DFT (r2SCAN) run on low-density amorphous InGaZnO4 (5.53 g/cm³), Ga atom (bonded to 5 O; 2.98 Å from the defect) at interstitial H (charge -1; as a hydroxyl; nearest metals Zn at 2.5 Å, Ga at 2.6 Å, In at 2.7 Å, Zn at 2.8 Å and Ga at 3.0 Å) (remark: such values missed their lab check; a learned potential made the glass; the structure isn't a minimum in HSE06; metals trap two of the electrons, and in HSE06 such forms are almost never as stable as charge +1; includes a lasting rearrangement of the glass) finished: quadrupole coupling C_Q of ⁷¹Ga = -14.5 MHz, field-gradient asymmetry η = 0.82
HSE06 ΔSCF on r²SCAN geometries run on amorphous InGaZnO_x (In/Ga/Zn molar ratio 2/1/1), defect-free, quenched sample 3 (remark: such values missed their lab check; a learned potential made the glass) finished: change in the mean binding-energy difference O 1s less In 3d (relative to crystalline In2O3) = -0.04 eV, change in the mean binding-energy difference O 1s less Ga 2p (relative to crystalline β-Ga2O3) = -0.43 eV, change in the mean binding-energy difference O 1s less Zn 2p (relative to crystalline ZnO) = -0.49 eV
PBEsol + dilute-defect thermodynamics with r²SCAN vibrations run on HfAl [Cmcm], Hf vacancy (remark: the same calculation in r2SCAN missed its lab check on diffusion in compounds) finished: log10 of the equilibrium concentration per lattice site at 400 °C (stoichiometric crystal) = -20.9, log10 of the equilibrium concentration per lattice site at 400 °C (0.2 at.% excess Al) = -18.1, log10 of the equilibrium concentration per lattice site at 400 °C (0.2 at.% excess Hf) = -23.7
DFT (r2SCAN) run on one La interstitial in hydrogenated amorphous silicon carbide, a-SiC:H, at 42% H, charge +1, mean over cells (remark: not checked against measurements; the glass is a bond-switching model; a lower path may be missing) finished: barrier to migrate 10 Å from its lowest site = 2.96 eV
DFT (r2SCAN) run on S at the coincidence interface of Mo(110) with Ru(0001), most stable interstitial site, one solute atom per 1.05 nm², matched at 15:16 surface cells, rotated by 24.7°, Ru strained by 3% and 0.9% (remark: not checked against measurements; an idealized interface, with no sites tried inside the Ru) finished: segregation energy from a substitutional site in bulk Mo (negative if bound) = -0.57 eV
optB88-vdW//r²SCAN+rVV10 run on bare Ru(0001) slab, reaction Hf(NO3)4 → HfN4O12* (with its ring open) at a full inhibitor layer of acetic acid (bound by AcOH → C2H3O2* + ½ H2; 7.6 per nm²), 1.57 nm² cell (remark: not checked against measurements; an inhibitor lifts off the surface, over an unknown barrier; includes a rearrangement of the surface; the inhibitors move aside, over an unknown barrier) finished: transition-state energy (relative to the separated reactants) = -0.57 eV
PBEsol on r²SCAN geometries run on tantalum disilicide [P6222, No. 180], ruthenium interstitial (remark: not checked against measurements) finished: solution energy (against bulk Ru) = 2.85 eV
DFT (r2SCAN) run on beta-Ga2O3 [C2/m], Si on Ga's site next to interstitial H, charge 0, at a 4-fold site of Ga, C1 symmetry, atom: the defect's H, with 1 Si and 1 Ga as neighbours finished: on-site force constant (stiffest axis, with all other atoms held) = 13.4 eV/Å², on-site force constant (middle axis, with all other atoms held) = 9.61 eV/Å², on-site force constant (softest axis, with all other atoms held) = 5.06 eV/Å², harmonic zero-point energy with H less that with D = 84 meV
PBE0-D3(BJ)//ωB97X-D3(BJ) run on gas-phase dissociative ionization e⁻ + ZrCp(NH2) → Zr(NH2)⁺ + Cp + 2 e⁻ (remark: not checked against measurements) finished: thermochemical threshold energy at 0 K = 10.54 eV
harmonic transition-state theory on rev-vdW-DF2 run on elementary step MoH2* + H* → MoH* + H2* on Mo(110) (remark: this method missed its lab check on barriers; only an estimate, as no saddle converged) finished: log10 of the forward rate constant in s⁻¹ (200 °C, per site at unit coverages) = 1.4, log10 of the forward rate constant in s⁻¹ (300 °C, per site at unit coverages) = 3.6, log10 of the forward rate constant in s⁻¹ (400 °C, per site at unit coverages) = 5.2, log10 of the backward rate constant in s⁻¹ (300 °C, per site at unit coverages) = 11.8
r²SCAN on r²SCAN+rVV10 geometries run on non-crystalline As2Se3, reaction As-As + H2O → As-OH + H-As of one molecule with one As-As bond, at one 2.55 Å bond picked as typical, with the attacked As bonded to 2 Se and 1 As, and the leaving As to 2 Se and 1 As at angles of 101° and 103° to the bond (remark: not checked against measurements; a learned potential made the glass) finished: energy of the molecule beside the bond before it reacts (relative to the free gas and the empty glass) = -0.47 eV
a mean-field microkinetic model on r²SCAN+rVV10//rev-vdW-DF2 (worse than guessing on published processes) run on thermal (plasma-free) ALD of Rh on Rh(111), Rh(CH2CHCH2)3 + N2H4 chemistry, doses: 10 Pa for 2 s then 100 Pa for 10 s, with 5 s purges (remark: this model missed its lab check; the model has no sink for the precursor's carbon, so any that stays limits growth; the slab's lower magnetic state isn't used; self-limited growth) finished: net Rh growth per cycle (300 °C) = 1.4 atoms/nm², net Rh growth per cycle (400 °C) = 1.5 atoms/nm²
HSE06 (relaxed in HSE06) run on O-site N dopant in amorphous InGaZnO (In/Ga/Zn = 1/1/4), at an O site originally bonded to Zn at 1.91 Å, Zn at 1.95 Å, Zn at 1.96 Å, In at 2.18 Å (remark: a learned potential made the glass; not checked against measurements, and a related check on crystals missed; one site in one model) finished: effective correlation energy U = 0.53 eV
ωB97M-V//r²SCAN+rVV10 run on α-cristobalite SiO2(101) with 4.9 single silanols per nm², reaction O-Hf(MeCp)2(OMe)* + NH3 → O-Hf(MeCp)2(NH2)* + MeOH (co-reactant's ligand exchange; following O-H* + Hf(MeCp)2Me(OMe) → O-Hf(MeCp)2(OMe)* + CH4; the grafted Hf is bonded to one O of the surface), 1.63 nm² cell (remark: not checked against measurements) finished: adsorption energy before reaction (negative if bound) = -0.44 eV, reaction energy (from the separated reactants to the separated products) = 0.81 eV, reaction energy (from the separated reactants to the separated products, at the best site found) = 0.71 eV, reaction energy (from the separated reactants to the adsorbed products, before desorption) = 0.22 eV, desorption energy of the gaseous product = 0.59 eV
RPBE run on Ag(111) under 3% of biaxial compression finished: work function = 4.2 eV
DFT (r2SCAN) run on zinc monoxide, complex of a hydrogen interstitial and a hydrogen interstitial, charge 0, C3v symmetry, local vibrational mode: the highest of 3, mainly a stretch of H-H finished: harmonic wavenumber = 4285 cm-1, harmonic wavenumber (D in place of H at both of the defect's H) = 3032 cm-1